Computed values

Crystal	Symmetry	Case	Method	Result
wurtzite AlN	P63mc	interstitial Mn	hybrid DFT (HSE06)	nearest-neighbour distance dNN of Mn (neighbour: N), charge +3 1.96 angstrom; nearest-neighbour distance dNN of Mn (neighbour: N), charge +2 1.99 angstrom; nearest-neighbour distance dNN of Mn (neighbour: N), charge +1 2.12 angstrom; nearest-neighbour distance dNN of Mn (neighbour: N), charge 0 2.05 angstrom; nearest-neighbour distance dNN of Mn (neighbour: N), charge -1 2.06 angstrom
Al3N4Y	Cm, No. 8	Mn dopant on an Y site, atomically ordered alloy	hybrid DFT (HSE06)	nearest-neighbour distance dNN of Mn (neighbour: N), charge -1 2.03 angstrom; distance of the Mn atom from the lattice site, charge -1 0.06 angstrom